Compound, System, Functional, Result
gas-phase ligand-exchange reaction Si(OCH3)4 + BH3 → SiH(OCH3)3 + BH2OCH3, -, ωB97X-D3(BJ), "activation entropy at 298 K and 1 bar (from separated reactants, singlet path) -169.8 J/(mol K); zero-point contribution to the activation enthalpy (from separated reactants, singlet path) 17.5 kJ/mol"
the gas-phase reaction Si(CH3)3(NHSi(CH3)3) + SiF(OH)(OSiH3)2 → Si(CH3)3(OSiF(OSiH3)2) + Si(CH3)3(NH2), second reactant: a molecular model of a silanol beside a fluoride; surface modeled: silica, ωB97X-D3(BJ), "activation entropy at 298 K and 1 bar (from separated reactants, singlet path) -241.2 J/(mol K); zero-point contribution to the activation enthalpy (from separated reactants, singlet path) 14.2 kJ/mol"
the gas-phase oxidative addition Co(CO)3 + HI → CoHI(CO)3, -, ωB97X-D3(BJ), "activation entropy at 298 K and 1 bar (from separated reactants, doublet path) -125.8 J/(mol K); zero-point contribution to the activation enthalpy (from separated reactants, doublet path) 2.5 kJ/mol"
oxidative addition of CH3CH2I to Rh(acac)(CO) to form Rh(C2H5)(acac)I(CO) in the gas phase, acac: acetylacetonate, ωB97X-D3(BJ), "activation entropy at 298 K and 1 bar (from separated reactants, singlet path) -182.4 J/(mol K); zero-point contribution to the activation enthalpy (from separated reactants, singlet path) -0.3 kJ/mol"
gas-phase reaction HfCp2Cl2 + B(OH)(OSiH3)2 → Hf(OB(OSiH3)2)CpCl2 + CpH, second reactant: a molecular model of boron's hydroxyl; surface modeled: silica, ωB97X-D3(BJ), "activation entropy at 298 K and 1 bar (from separated reactants, singlet path) -195.4 J/(mol K); zero-point contribution to the activation enthalpy (from separated reactants, singlet path) -14.2 kJ/mol"
gas-phase reaction MoO2Br2 + Si(OH)(OSiH3)3 → MoO2(OSi(OSiH3)3)Br + HBr, second reactant: a molecular model of a lone silanol; surface modeled: silica, ωB97X-D3(BJ), "activation entropy at 298 K and 1 bar (from separated reactants, singlet path) -223.2 J/(mol K); zero-point contribution to the activation enthalpy (from separated reactants, singlet path) -7.6 kJ/mol"
vapor-phase abstraction reaction of MoCl5 with hydrogen atoms producing MoCl4 and HCl, -, ωB97X-D3(BJ), "activation entropy at 298 K and 1 bar (from separated reactants, triplet path) -88.8 J/(mol K); zero-point contribution to the activation enthalpy (from separated reactants, triplet path) 2.4 kJ/mol"
gas-phase ligand-exchange reaction MoBr4 + Si2H6 → MoHBr3 + SiH3SiH2Br, -, ωB97X-D3(BJ), "activation entropy at 298 K and 1 bar (from separated reactants, triplet path) -152.1 J/(mol K); zero-point contribution to the activation enthalpy (from separated reactants, triplet path) 4.9 kJ/mol"
gas-phase reaction of MoF6 with (CH3)2NNH2 to form Mo(CH3N(CH3)NH)F5 by proton transfer and HF elimination, -, ωB97X-D3(BJ), "activation entropy at 298 K and 1 bar (from separated reactants, singlet path) -190.1 J/(mol K); zero-point contribution to the activation enthalpy (from separated reactants, singlet path) 0.2 kJ/mol"
gas-phase protolysis NiCp2 + N2H4 → Ni(NH2NH)Cp + CpH, -, ωB97X-D3(BJ), "activation entropy at 298 K and 1 bar (from separated reactants, singlet path) -165.7 J/(mol K); zero-point contribution to the activation enthalpy (from separated reactants, singlet path) -5.7 kJ/mol"
homogeneous gas-phase silylation step TaF5 + Si2Cl6 → Ta(SiCl3)F4 + SiCl3F, -, ωB97X-D3(BJ), "activation entropy at 298 K and 1 bar (from separated reactants, singlet path) -191.6 J/(mol K); zero-point contribution to the activation enthalpy (from separated reactants, singlet path) 3.6 kJ/mol"
the gas-phase oxidative addition Ir(acac)(cod) + HCl → IrH(acac)(cod)Cl, "acac: acetylacetonate, cod: 1,5-cyclooctadiene", ωB97X-D3(BJ), "activation entropy at 298 K and 1 bar (from separated reactants, singlet path) -148.0 J/(mol K); zero-point contribution to the activation enthalpy (from separated reactants, singlet path) 3.8 kJ/mol"